Calculated properties

Calculations on TaCuK2Se4 (Fddd, no. 70) with an optimally tuned hybrid (PBE-based) yield a tuned percentage of short-range HF exchange of 32.3 % and a ⟨r²⟩ − ⟨r⟩² of the Wannier function used for tuning of 2.49 Å².
With an optimally tuned hybrid (PBE-based), we obtain for double perovskite NbLa2LiO6 a tuned percentage of short-range HF exchange of 22.2 % and a ⟨r²⟩ − ⟨r⟩² of the Wannier function used for tuning of 1.45 Å².